Bi2SSe2, freestanding sheet, bilayer, 0° twist, Se atop Se by HSE06+D3(BJ) -> theoretical lowest direct bandgap 1.298 eV
BiSbTe3, freestanding sheet, 180°-twisted bilayer, Te-on-Te stacking by HSE06 hybrid DFT -> theoretical lowest direct bandgap 1.137 eV
ZrSSe, freestanding sheet, 180°-twisted bilayer, S-on-S stacking by HSE06@PBE -> theoretical lowest direct bandgap 2.281 eV
ZrS2, sheet, two layers, turned 180°, S over S by DFT (PBE) -> theoretical lowest direct bandgap 1.631 eV
SnS2, sheet, two layers, turned 180°, S over Sn by HSEsol -> theoretical lowest direct bandgap 2.429 eV
BiSbS3, freestanding sheet, parallel bilayer, S-on-Bi stacking by DFT-LDA -> theoretical lowest direct bandgap 0.652 eV
cadmium(II) bromide, freestanding sheet, two monolayers stacked with a 180° twist, bromine above deeper-lying bromine by HSEsol -> theoretical lowest direct bandgap 4.206 eV
SnSSe, sheet by r2SCAN+D3(BJ) -> theoretical lowest direct bandgap 1.687 eV
ordered In0.5Ga0.5S, freestanding sheet, bilayer, 0° twist, S atop S by r2SCAN+D3(BJ) -> theoretical lowest direct bandgap 2.052 eV
germanium monoselenide, freestanding sheet by HSE06@PBE -> theoretical lowest direct bandgap 3.202 eV
InGaTe2, sheet, two layers, parallel, Te over Te by vdW-DF-cx -> theoretical lowest direct bandgap 1.252 eV
Sb2Te3, sheet by r2SCAN meta-GGA -> theoretical lowest direct bandgap 1.051 eV
ordered GaSe0.5S0.5, freestanding sheet, bilayer, one layer rotated by 180°, S at the hollow site by PBE+D3(BJ) -> theoretical lowest direct bandgap 1.722 eV
ZrSeTe, sheet, two layers, turned 180°, Te over a hollow by DFT (PBE) (remark: doubtful: the smearing may have much effect on the result) -> theoretical lowest direct bandgap 0.514 eV
WS2, sheet, two layers, parallel, S over W by r2SCAN+rVV10 -> theoretical lowest direct bandgap 1.970 eV
InGaSe2, sheet, two layers, turned 180°, Se over a hollow by HSE06 hybrid DFT -> theoretical lowest direct bandgap 1.801 eV